Within PBEsol, C15 ScAl2 (Fd-3m) (+3% biaxial strain in the (001) plane) is found to have a lowest optical-branch frequency at the BZ center (negative for an imaginary mode) of 141.7 cm-1.
CuAu-I-type GaSb0.5As0.5 was studied in PBE, where its lowest optical-branch frequency at the BZ center (negative for an imaginary mode) equals 59.98 cm-1.
MnNiCo2 (P4mm) was studied in MEAM (force field), where its lowest optical-branch frequency at the BZ center (negative for an imaginary mode) equals 73.93 cm-1.
Within SevenNet-0 (machine-learned potential), Li3SbO4 (I4/mmm) is found to have a lowest optical-branch frequency at the BZ center (negative for an imaginary mode) of -132.1 cm-1.